In4SnSe8 (R3m) | PBEsol | mean density of states in a window of roughly ±0.4 eV centred on E_F 0.413 states/eV per atom